Calculated properties

[r²SCAN+rVV10] ordered Cd₀.₅Mg₀.₅O in P4/nmm: DOS within ~0.2 eV of EF = 0.092 states/eV per atom
[LDA] cadmium metal (Cd) in Fm-3m: DOS within ~0.2 eV of EF = 0.331 states/eV per atom, single-crystal elastic constant C11 = 113.8 GPa, single-crystal elastic constant C12 = 65.35 GPa, single-crystal elastic constant C44 = 0.13 GPa
[rSCAN] NbScO₂ in R-3m: DOS within ~0.2 eV of EF = 0.337 states/eV per atom, mean carrier speed at the Fermi energy = 5.901 10⁵ m/s
[PBE] Pt₆GeSi₂ in P31m: DOS within ~0.2 eV of EF = 0.176 states/eV per atom